| Crystal | Space group | Theory | Result |
|---|---|---|---|
| CaCu2Pt3 | Cmmm | r2SCAN | avg. distance from Pt to its 6 NNs 2.631 angstrom |
| PdPtHgTe3 | C2/m | PBEsol | avg. distance from Pt to its 6 NNs 2.697 angstrom; avg. distance from Pd to its 6 NNs 2.711 angstrom |
| LaNi2Pt3 | Cmmm | PBE | avg. distance from Pt to its 6 NNs 2.652 angstrom |
| Pd3PtHg2Te6 | C2/m | PBEsol | avg. distance from Pt to its 6 NNs 2.696 angstrom; avg. distance from Pd to its 6 NNs 2.705 angstrom |